1. ScLiO2 in P63/mmc: GGA-PBEsol direction-averaged optical dielectric constant 3.769, direction-averaged n(0) 1.941, optical anisotropy Δn (ne − no) -0.296
2. Ca₂Pd₃AgGa₄ in P-4m2: GGA-PBEsol mean atomic volume 18.7 Å^3/atom
3. Hf₅Fe₄Ge in P4/mmm: GGA-PBEsol (remark: without LO-TO splitting) ω_max(Γ) 245 cm^-1
4. CsLaGe₂O₆ in P4/mmm: vdW-DF-cx N(E) within ~0.2 eV of EF 0.141 states/eV per atom
5. KMoOsO₆ in P312: r2SCAN meta-GGA net spin moment 0.33 μB/atom
6. RbCrVCl6 in P-31c, +1.5% biaxial strain in the (0001) plane: GGA-PBEsol largest single-site spin moment (m_max) 2.943 Bohr magnetons, strain energy 2.037 meV per atom, mean in-plane stress σ∥ (positive = tensile) 0.809 GPa
7. Ba₂AlNbO₆ in Fm-3m, -1% biaxial strain in the (111) plane: HSE06 hybrid DFT calculated E_gap 4.61 eV
8. La₂AlSi in Amm2, -4.5% biaxial strain in the (010) plane: TPSS N(E) within ~0.2 eV of EF 0.716 states/eV per atom